First-principles data

| formula | symmetry | case | method | remark | result |
|---|---|---|---|---|---|
| bare bixbyite In2O3(111) | - | recoil ejection of O from the surface, 1.78 nm² cell at 0 K, topmost O with 3 O-In bonds to the surface, kick at 50° from the outward normal and a random open azimuth | r2SCAN+rVV10 on r2SCAN geometries | not checked against measurements; not converged with the k-mesh | energy to remove a neutral O atom to infinity without relaxation 6.03 eV |
| Rh atom inserted into amorphous GeS2 | - | in charge state +1, EF = (E_VBM + E_CBM)/2, averaged over the most favourable site per cell | PBEsol on r2SCAN geometries | not checked against measurements; a learned potential made the glass; the guest binds to a flaw of the glass in some cells; the glass settled further in some cells | incorporation energy with respect to bulk Rh 0.01 eV; solution energy relative to a free Rh atom -6.67 eV |
| (0001)-oriented α-Al2O3 with a hydroxylated surface (15.3 bridging OH sites/nm²) | - | band of the C-H stretch of CH2 bonded to two C (the lower in wavenumber of 2 such; one mode per cell) at the reacting site after the step Ru(chd)(CO)3 → Ru(chd)(CO)2* + CO (chd = 1,3-cyclohexadiene), simulation cell of 1.4 nm² | r2SCAN+rVV10 | such values missed their lab check in r2SCAN+rVV10; the product may have lower forms | harmonic wavenumber 2984 cm^-1; Morse-estimated fundamental ν01 2849 cm^-1; harmonic frequency with H replaced by D 2174 cm^-1 |
| aqueous Si(OH)3-OSi(OH)3 + H3PO4 reaction (Si–O cleavage, SiO2 cluster model) | - | plus 2 explicit H2O, etchant conc. 1 M, proceeding associatively | B3LYP-D4/C-PCM | this method missed its lab check | free energy rise between the two structures that determine the ωB97M-V barrier (25 °C) 63.9 kJ/mol |
| amorphous 3:2:1 indium-gallium-zinc oxide | - | In atom (bonded to 5 O; 3.67 Å from the defect) at interstitial H (charge +1; as a hydroxyl; nearest metals Zn at 2.4 Å, In at 2.6 Å, Zn at 2.8 Å, Ga at 3.2 Å and Ga at 3.4 Å) | DFT-r2SCAN | not checked against measurements; a learned potential made the glass; without the cell's charged background, about 0.2 eV higher per unit of positive charge; with the core hole its sign may differ | initial-state In 1s binding energy relative to the average for indium in the defect-free film -0.11 eV; In 1s BE shift (initial state only, same atom, defective minus pristine) 0.12 eV |
| amorphous In-Ga-Zn oxide (In:Ga:Zn = 2:3:1) | - | Zn atom (bonded to 4 O; 3.13 Å from the defect) at an O vacancy holding two H (charge 0; as two H on metals; the missing O was bonded to 1 In and 2 Ga; nearest metals Ga at 2.0 Å, In at 2.1 Å, Ga at 2.5 Å, In at 3.0 Å and Ga at 3.4 Å) | DFT-r2SCAN | not checked against measurements; a learned potential made the glass; with the core hole its sign may differ | initial-state Zn 1s binding energy relative to the average for zinc in the defect-free film -0.15 eV; Zn 1s BE shift (initial state only, same atom, defective minus pristine) 0.02 eV |
| Br-terminated Ge(100)-(2×1) (one Br per dimer atom) | - | etch step (*Ge)GeBr3 → *GeBr + GeBr2(g) (GeBr2 leaving; once the site has reacted with 2 Br2), in-plane cell area of 1.28 nm² | RPBE//r2SCAN+rVV10 | not checked against measurements; includes the strain of a crowded layer; may include the relief of strain in an etched pit; other bonds change too | reaction energy to the adsorbed products, before desorption -1.97 eV |
| polar o-phase (Pca21) ZrO2 (001) film with 6 layers of metal ions and vacuum on both sides | - | P along [001], 1×2 supercell, 2 each of OH⁻ on the (+) polar surface and H⁺ on the (−) polar surface, Zr-site doping with 2 Lu plus 1 O vacancy per 53 Å² supercell, Lu in cation layer 1 counted from the (−) surface | r2SCAN+rVV10 | this method missed its lab check; the doped film is only metastable with the dopants in the middle; includes a rearrangement of a face with the dopants in the middle | energy change on moving Lu from the film's middle to the site, negative if favorable -0.133 eV per Lu |
| dissociation of adsorbed RuOF4 into adsorbed RuOF3 and F on Si-precovered Ru(0001) (11.8 Si atoms per nm²) | - | A = 1.02 nm² | harmonic transition-state theory on rev-vdW-DF2 | this method missed its lab check on clean surfaces' barriers; the surface itself rearranges; an adsorbed state may be short-lived; it may split as it lands; the layer has a lower arrangement that the search missed; may be too fast, as any rise to the separated fragments isn't counted; further bonds break past the saddle | decadic logarithm of the forward rate coefficient in s⁻¹ at 200 °C 12.6; decadic logarithm of the forward rate coefficient in s⁻¹ at 300 °C 12.7; decadic logarithm of the forward rate coefficient in s⁻¹ at 400 °C 12.8 |
| alpha-diarsenic tritelluride | C2/m | Ti_As defect, at the 4i position with 6 Te nearest neighbours, average bond length 2.87 Å, under the growth conditions giving the lowest formation energy, Δμ(Ti) = -2.48 eV, Δμ(As) = 0 eV vs. the elemental references | r2SCAN+rVV10 with HSE06 band edges | the defect may not keep this charge in a larger cell; not checked against measurements | energy of formation for net charge -2 with the electron chemical potential at the VBM 2.52 eV |
| Na adatom on freestanding 1H-MoS2 (monolayer) with a triple S-column vacancy around one ring | - | at its final position after adsorption | r2SCAN+rVV10 | - | nearest-neighbor Na–S distance 3.13 Å |
| h-boron nitride | P63/mmc | C_B–C_B, at the measured lattice, charge +1, spin 1/2, about C2v symmetry, nucleus: B with 3 N at 1.44 to 1.47 Å, 2.5 Å from the atom with the most spin, mean of 2 alike | r2SCAN on HSE06 geometries | - | ¹¹B nuclear quadrupole coupling eQV_zz/h 3.52 MHz; Voronoi spin population of the atom 0.024 electrons |
| non-crystalline In-Zn oxide of metal composition In:Zn = 1:5 | - | Zn atom (with a share of the trapped electrons; neighbours O at 1.95 and 1.97 Å; nearest metal Zn at 2.36 Å; 2.09 Å from the defect) at an O vacancy (charge 0; the missing O was bonded to 1 In and 3 Zn; nearest metals Zn at 1.6 Å, Zn at 2.1 Å, Zn at 2.3 Å, In at 2.6 Å and Zn at 3.3 Å) | r2SCAN ΔSCF | not checked against measurements; a learned potential made the glass | Zn 2p binding energy relative to the average for zinc in the defect-free film 0.53 eV |
| cubic yttrium sesquioxide | Ia-3 | Al_Y–N_O, lowest-energy configuration for each charge state | DFT-r2SCAN | not checked against measurements | (0/−) defect level above the top of the valence band 2.06 eV; pressure coefficient of the (0/-1) transition level relative to the valence band maximum 3 meV/GPa; ∂(E_CBM − ε(0/-1))/∂P 25 meV/GPa |
| otherwise hydrogen-covered silicon (110) face | - | band of the antisymmetric Ge-H stretch of GeH3 bonded to Si (2 modes per cell) at the reacting site after the step Ge2H6(g) → GeH3* + GeH3* (at two top atoms that face each other across a trough (bare Si and bare Si)), simulation cell of 1.3 nm² | DFT-PBEsol | not checked against measurements; the product may have lower forms; rough, from few k-points | infrared intensity per cell, sum of the two in-plane polarizations 330 km/mol |
| amorphous In-Ga oxide (In:Ga = 1:1) | - | Ga atom (neighbours O at 1.84, 1.89, 1.91 and 2.24 Å; H at 1.66 Å; nearest metal Ga at 2.98 Å; 1.66 Å from the defect) at an O vacancy holding one H (charge +1; as H on metal; the missing O was bonded to 2 In and 1 Ga; nearest metals Ga at 1.7 Å, In at 2.2 Å, In at 2.3 Å, In at 3.6 Å and In at 3.7 Å) | DFT-r2SCAN | not checked against measurements; a learned potential made the glass; without the cell's charged background, about 0.2 eV higher per unit of positive charge; with the core hole its sign may differ | initial-state Ga 1s binding energy relative to the average for gallium in the defect-free film 0.25 eV; Ga 1s BE shift (initial state only, same atom, defective minus pristine) 0.33 eV |